Calculations on a two-dimensional (2D) nanosheet of MnFeBr$_{4}$ with DFT-r2SCAN yield a density of states at the Fermi level of 0.909 states/eV per atom, a spin polarisation near the Fermi level of -100 % and a largest spin moment on one atom of 4.461 μB.
Calculations on Ti$_{2}$Se$_{2}$STe [P3m1] (P = 2 GPa) with r2SCAN+rVV10 yield a density of states at the Fermi level of 0.471 states/eV per atom.
With r2SCAN+rVV10, we obtain for NiPdSi$_{2}$ [P2$_{1}$] (P = 4 GPa) a density of states at the Fermi level of 0.237 states/eV per atom.
Calculations on Pb$_{2}$TiVS$_{6}$ [Pmm2] with DFT (LDA) yield a density of states at the Fermi level of 0.328 states/eV per atom, a spin polarisation near the Fermi level of 73.89 % and a largest spin moment on one atom of 0.683 μB.
Calculations on θ-tantalum mononitride [P$\bar{6}$m2] with DFT-r2SCAN yield a density of states at the Fermi level of 0.026 states/eV per atom.
Calculations on Al$_{2}$PSb [R$\bar{3}$m] with revPBE+D3(BJ) yield a density of states at the Fermi level of 0.348 states/eV per atom.
With DFT (LDA), we obtain for WReS$_{2}$Se$_{2}$ [P3m1] a density of states at the Fermi level of 0.549 states/eV per atom.
Calculations on Mn$_{2}$PCl [P3m1] with rVV10 yield a density of states at the Fermi level of 0.389 states/eV per atom, a mean Fermi velocity of 2.065 10⁵ m/s, a spin polarisation near the Fermi level of -9.59 % and a largest spin moment on one atom of 3.407 μB.
Calculations on niobium digermanide [Fddd] with DFT-r2SCAN yield a density of states at the Fermi level of 0.385 states/eV per atom.
With DFT-PBEsol, we obtain for Cs2CuCl4 [I4/mmm] a density of states at the Fermi level of 0.431 states/eV per atom, a spin polarisation near the Fermi level of 26.41 % and a largest spin moment on one atom of 0.288 μB.
With DFT-PBEsol, we obtain for CoIr3Si4 [Pm] (on the lattice of CoNi3Si4) a density of states at the Fermi level of 0.455 states/eV per atom.
With DFT-r2SCAN, we obtain for LuZrPtAu3 [Cm] (at 4 GPa) a density of states at the Fermi level of 0.334 states/eV per atom.
With PBE+D3(BJ), we obtain for WAsI [P$\bar{6}$m2] a density of states at the Fermi level of 0.811 states/eV per atom.
Calculations on TiSSe [P$\bar{3}$m1] with DFT (LDA) yield a density of states at the Fermi level of 0.331 states/eV per atom.
Calculations on Nb$_{2}$AlNi [Pmm2] (P = 8 GPa) with DFT-PBEsol yield a density of states at the Fermi level of 0.951 states/eV per atom and a mean Fermi velocity of 2.603 10⁵ m/s.
With DFT-PBEsol, we obtain for δ′-dititanium nitride [I4$_{1}$/amd] (biaxially strained by +1.5% in the (001) plane) a density of states at the Fermi level of 0.451 states/eV per atom, an energy relative to the unstrained cell of 8.057 meV/atom and a mean in-plane stress, positive in tension of 6.641 GPa.